amorphous In-Ga-Zn-O (In:Ga:Zn = 5:1:6), Zn atom (bonded to 4 O; 3.33 Å from the defect) at interstitial H (charge -1; as H on metal; nearest metals Zn at 1.7 Å, Zn at 1.7 Å, Zn at 1.8 Å, In at 2.9 Å and Zn at 3.3 Å) by r²SCAN (remark: not checked against measurements; a learned potential made the glass; usually not the lowest form at this charge; includes a lasting rearrangement of the glass; without the cell's charged background, about 0.2 eV higher per unit of positive charge; with the core hole its sign may differ) => initial-state Zn 1s binding-energy shift (relative to its element's mean in the defect-free film) -0.24 eV, initial-state Zn 1s binding-energy shift (relative to the same atom without the defect) 0.12 eV
OH-terminated amorphous Al₂O₃ (7.2 OH nm⁻²), reaction C6H5S* + H2 → PhSH + H* at a full inhibitor layer of benzenethiol (bound by PhSH + OH* → C6H5S* + H2O; 2.7 per nm²), cell footprint 1.11 nm², gas pressure set to 10 Pa by transition-state theory on ωB97M-V//r²SCAN+rVV10 (remark: r2SCAN+rVV10 missed its lab check on layers' densities and losses; a higher saddle may lie on the way; one patch of a glass that a learned potential made; the reference surface relaxed to a lower form; the slab has a lower form) => log10 of the reverse rate constant in s⁻¹ (250 °C) 6.8, log10 of the reaction probability per collision (250 °C) -16.7
a free-standing (-111) film of 8 cation layers cut from monoclinic (P21/c) Hf0.5Zr0.5O2, Hf and Zr in alternate planes, with 4 H2O taken up on each face per 44 Å² cell by r²SCAN+rVV10 (remark: not checked against measurements; some molecules are loosely bound and turn easily; sensitive to the arrangement of H) => change from the bulk in the spacing between cation layers 1 and 2 (counted from the face with the higher vacuum level) -0.2 %, change from the bulk in the spacing between cation layers 2 and 3 (counted from the face with the higher vacuum level) 0.1 %, change from the bulk in the spacing between cation layers 3 and 4 (counted from the face with the higher vacuum level) 0.1 %, change from the bulk in the spacing between cation layers 4 and 5 (counted from the face with the higher vacuum level) 0.0 %, change from the bulk in the spacing between cation layers 5 and 6 (counted from the face with the higher vacuum level) 0.1 %, change from the bulk in the spacing between cation layers 6 and 7 (counted from the face with the higher vacuum level) 0.1 %
amorphous In-Zn-O with In:Zn = 1:3, Zn atom (neighbours O at 1.91, 1.91 and 1.92 Å; H at 1.80 Å; nearest metal Zn at 2.84 Å; 1.8 Å from the defect) at an O vacancy holding two H (charge +1; as two H on metals; the missing O was bonded to 1 In and 3 Zn; nearest metals In at 1.9 Å, Zn at 2.1 Å, Zn at 2.2 Å, Zn at 2.4 Å and In at 3.3 Å) by LAK on r²SCAN geometries (remark: a learned potential made the glass; the structure isn't a minimum in HSE06; this form is never the stable one in HSE06) => net s spin on the atom (in its PAW sphere) -0.007 electrons, net p spin on the atom (in its PAW sphere) 0.010 electrons, net d spin on the atom (in its PAW sphere) 0.042 electrons
non-crystalline AlOF, top Al atom (originally bonded to 4 F and 2 O) carrying 1 Br (the surface has 1 F fewer), 1.39 nm² cell of a rebuilt version of the surface by r²SCAN+rVV10 (remark: one site of one small amorphous model) => Bader charge of the Al atom 2.59 e, outward displacement of the Al atom 0.01 Å, length of the Al atom's shortest bond to the surface 1.82 Å, number of the Al atom's remaining bonds to the surface 5
an isolated pair of neutral V and Se atoms, lowest electronic state found, spin-unrestricted by scalar-relativistic r²SCAN => expectation value of S² (2 Å apart) 3.89
gas-phase reaction Si(NMe2)3(NEtMe) → SiH(NMe2)3 + MeN=CHMe by PBE0-D3(BJ) (remark: not checked against measurements) => reaction enthalpy at 298 K 151.5 kJ/mol, reaction entropy at 298 K and 1 bar 191 J/(mol K)
wolfram (Pm3̄n, cubic), O–vacancy complex, the lowest of the inequivalent W sites, vacancies in equilibrium, under 1 bar of O2, if no compound forms by RPBE on rescaled r²SCAN geometries (remark: not checked against measurements) => log10 of the solubility in O atoms per host atom (100 °C) -30.6, log10 of the solubility in O atoms per host atom (400 °C) -18.8, log10 of the solubility in O atoms per host atom (800 °C) -13.2
beta-Si3N4 (P63/m), interstitial H, in the lowest form on its migration path by r²SCAN (remark: not checked against measurements) => relaxation volume (charge -1, Fermi level at the valence band top) 4.4 Å³, relaxation volume (charge -1, Fermi level at the conduction band bottom) 2.1 Å³
wurtzite GaN with Lu on 8.33% of the cation sites, (0001) film at -1% biaxial strain, one quasi-random Ga44Lu4N48 cell by PBEsol (remark: not checked against measurements) => static permittivity perpendicular to c (at fixed strain) 10.14, static permittivity along c (at fixed strain) 11.52
Ce-alloyed polar Pca2₁ Hf₀.₅Zr₀.₅O₂ with Ce on 6.25% of cation sites, (111) epitaxial film, +1% biaxial strain, alloy modeled by one Hf₁₅Zr₁₅Ce₂O₆₄ SQS by PBEsol (remark: not checked against measurements) => mean static permittivity (at fixed strain) 26.7, static permittivity normal to the film (at fixed strain) 26.0, mean optical permittivity 5.49, static permittivity along the long axis a (at fixed strain) 23.0, static permittivity along b (at fixed strain) 29.3, static permittivity along the polar axis c (at fixed strain) 27.8
amorphous In-Ga-Zn oxide (In:Ga:Zn = 1:1:2), O atom (bonded to 1 In, 1 Ga and 2 Zn; 2.92 Å from the defect) at an O vacancy (charge +2; the missing O was bonded to 1 Ga and 2 Zn; nearest metals Zn at 2.4 Å, Zn at 2.5 Å, Ga at 3.0 Å, Zn at 3.6 Å and Zn at 3.6 Å) by LAK on r²SCAN geometries (remark: such values missed their lab check; a learned potential made the glass) => quadrupole coupling C_Q of ¹⁷O -2.84 MHz